{"compound": "GaAlAs2", "space_group": "Pmn21", "method": "PW91", "remark": "doubtful: it includes the strain energy of another functional's geometry", "heat of formation [eV per atom]": -0.43}